Computed values

one P atom on free-standing monolayer h-BN with a tetravacancy centred on a missing N (the N and its three neighbours) whose 6 edge atoms are O by RPBE-D3(0) on r²SCAN+rVV10 geometries (remark: r2SCAN+rVV10 missed the one such barrier measured; the atom probably desorbs more easily than it passes; assumes that the spin changes freely; partly strain, at r2SCAN+rVV10's lattice constant) -> barrier to cross the sheet from the site where it first adsorbs 2.16 eV
single Br atom on a pristine freestanding 1H-WS2 monolayer by HSE06-D3(BJ) on r²SCAN+rVV10 geometries (remark: r2SCAN+rVV10 missed the one such barrier measured; bonds of the sheet break open; new bonds form within the sheet; the atom probably desorbs more easily than it passes; partly strain, at r2SCAN+rVV10's lattice constant) -> barrier to cross the sheet from the site where it first adsorbs 9.40 eV
one Li atom on free-standing monolayer h-BN with a single B vacancy, at 4% biaxial tension by HSE06+rVV10 on r²SCAN+rVV10 geometries (remark: not checked against measurements; leaving the opening costs more) -> activation energy for penetration of the sheet from the site where it lands 0.93 eV
one N atom on a free-standing graphene sheet with a 21.8° pentagon–heptagon tilt boundary by r²SCAN+rVV10 (remark: r2SCAN+rVV10 missed the one such barrier measured; bonds of the sheet break open; only between two bound sites, not for getting free; leaving the opening costs more) -> barrier to cross the sheet from the site where it first adsorbs 1.06 eV
one C atom on free-standing monolayer h-BN with a tetravacancy centred on a missing N (the N and its three neighbours) whose 6 edge atoms are O by r²SCAN+rVV10 (remark: r2SCAN+rVV10 missed the one such barrier measured; the atom pulls one of the sheet's from its place; the atom falls into the opening, which then holds it; leaving the opening costs more) -> barrier to cross the sheet from the site where it first adsorbs 0.00 eV
one F atom on free-standing graphene with a six-atom hole (one ring) whose 6 rim atoms each carry one F by rev-vdW-DF2 on r²SCAN+rVV10 geometries (remark: r2SCAN+rVV10 missed the one such barrier measured; the atom probably desorbs more easily than it passes; changing places with one of the sheet's atoms may be far easier; changing places with one of the sheet's atoms is probably far easier; partly strain, at r2SCAN+rVV10's lattice constant) -> barrier to cross the sheet from the site where it first adsorbs 2.50 eV
Fe adatom on porous free-standing graphene lacking one six-atom ring, the 6 dangling-bond edge atoms each capped by one H by HSE06+rVV10 on r²SCAN+rVV10 geometries (remark: not checked against measurements; the top is a crossing of two electronic states; assumes that the spin changes freely) -> activation energy for penetration of the sheet from the site where it lands 1.14 eV
one Co atom on a free-standing octahedral (1T) PtS2 monolayer missing one S atom from the upper face and a nearest S atom from the lower face by RPBE on r²SCAN+rVV10 geometries (remark: not checked against measurements; the empty opening is metastable; assumes that the spin changes freely; leaving the opening costs more) -> activation energy for penetration of the sheet from the site where it lands 0.59 eV
one Cs atom on free-standing monolayer 1H-MoSe2 with two neighbouring empty Se columns by r²SCAN+rVV10 (remark: not checked against measurements) -> activation energy for penetration of the sheet from the site where it lands 2.92 eV
one scandium atom on an unsupported, defect-free monolayer of InSe by RPBE on r²SCAN+rVV10 geometries (remark: not checked against measurements) -> activation energy for penetration of the sheet from the site where it lands 1.07 eV
one S atom on suspended single-layer hexagonal BN containing a one-ring (six-atom) vacancy with 6 edge atoms each passivated by a single H by HSE06-D3(BJ) on r²SCAN+rVV10 geometries (remark: r2SCAN+rVV10 missed the one such barrier measured; bonds of the sheet break open; the atom probably desorbs more easily than it passes; partly strain, at r2SCAN+rVV10's lattice constant) -> barrier to cross the sheet from the site where it first adsorbs 2.19 eV
one Pd atom on free-standing monolayer 1H-MoS2 with two S vacancies, one in each face and as close as they can be, at 4% biaxial tension by rev-vdW-DF2 on r²SCAN+rVV10 geometries (remark: not checked against measurements; assumes that the spin changes freely; leaving the opening costs more) -> activation energy for penetration of the sheet from the site where it lands 1.33 eV
one Cd atom on free-standing monolayer GaS with one S vacancy in the upper face by rev-vdW-DF2 on r²SCAN+rVV10 geometries (remark: not checked against measurements) -> Eb(top→bottom) through the sheet, referenced to the landing site 2.06 eV, Eb(bottom→top) through the sheet, referenced to the landing site 1.94 eV
isolated Br atom on unsupported graphene with a DV defect by HSE06-D3(BJ) on r²SCAN+rVV10 geometries (remark: r2SCAN+rVV10 missed the one such barrier measured; bonds of the sheet break open; the atom probably desorbs more easily than it passes; partly strain, at r2SCAN+rVV10's lattice constant) -> barrier to cross the sheet from the site where it first adsorbs 1.74 eV
Re single atom on a free-standing 1H-WS2 monolayer with a single O-for-S substitution in the top S layer by RPBE on r²SCAN+rVV10 geometries (remark: not checked against measurements; a trap on the path costs more to leave; from below, a trap on the path costs more to leave; assumes that the spin changes freely) -> Eb(top→bottom) through the sheet, referenced to the landing site 2.67 eV, Eb(bottom→top) through the sheet, referenced to the landing site 2.75 eV
single Ca atom on free-standing ML 1H-WSe2 with an in-plane Se divacancy, both vacancies in the top face at adjacent sites by HSE06+rVV10 on r²SCAN+rVV10 geometries (remark: not checked against measurements; assumes that the spin changes freely) -> Eb(top→bottom) through the sheet, referenced to the landing site 5.20 eV, Eb(bottom→top) through the sheet, referenced to the landing site 3.82 eV
single Cd atom on free-standing ML 1H-MoSe2 with a pair of nearest-neighbour vacant Se columns by HSE06+rVV10 on r²SCAN+rVV10 geometries (remark: not checked against measurements) -> activation energy for penetration of the sheet from the site where it lands 1.06 eV
one Zn atom on free-standing monolayer 1T-TiS2 with one S vacancy in the upper face by RPBE on r²SCAN+rVV10 geometries (remark: not checked against measurements; assumes that the spin changes freely) -> Eb(top→bottom) through the sheet, referenced to the landing site 1.94 eV, Eb(bottom→top) through the sheet, referenced to the landing site 1.56 eV
Zr adatom on free-standing single-layer 1T-PtSe2 with a V_Pt monovacancy by rev-vdW-DF2 on r²SCAN+rVV10 geometries (remark: not checked against measurements; may not be converged; the atom pulls one of the sheet's from its place; from below, a trap on the path costs more to leave; leaving the opening costs more) -> Eb(top→bottom) through the sheet, referenced to the landing site 5.52 eV, Eb(bottom→top) through the sheet, referenced to the landing site 0.77 eV
one Re atom on free-standing monolayer 1H-MoSe2 with O in place of one Se of the upper face by rev-vdW-DF2 on r²SCAN+rVV10 geometries (remark: not checked against measurements; a trap on the path costs more to leave; leaving the opening costs more) -> Eb(top→bottom) through the sheet, referenced to the landing site 0.21 eV, Eb(bottom→top) through the sheet, referenced to the landing site 1.65 eV
one lead atom on an unsupported 1H-NbS2 monolayer with a pair of sulfur vacancies stacked directly above one another in the two faces by r²SCAN+rVV10 on rev-vdW-DF2 geometries (remark: not checked against measurements; noisy, as this method makes the sheet falsely magnetic) -> activation energy for penetration of the sheet from the site where it lands 2.56 eV
one N atom on free-standing monolayer h-BN with a vacancy cluster of one B and its three nearest neighbours by HSE06-D3(BJ) on r²SCAN+rVV10 geometries (remark: r2SCAN+rVV10 missed the one such barrier measured; bonds of the sheet break open; only between two bound sites, not for getting free; leaving the opening costs more; changing places with one of the sheet's atoms may be far easier; partly strain, at r2SCAN+rVV10's lattice constant) -> barrier to cross the sheet from the site where it first adsorbs 0.00 eV
one K atom on free-standing monolayer 1H-MoTe2 with one Mo vacancy by rev-vdW-DF2 on r²SCAN+rVV10 geometries (remark: not checked against measurements; assumes that the spin changes freely) -> activation energy for penetration of the sheet from the site where it lands 2.61 eV
single Hf atom on free-standing ML 1H-WSe2 with a pair of nearest-neighbour vacant Se columns by HSE06+rVV10 on r²SCAN+rVV10 geometries (remark: not checked against measurements; leaving the opening costs more) -> activation energy for penetration of the sheet from the site where it lands 1.33 eV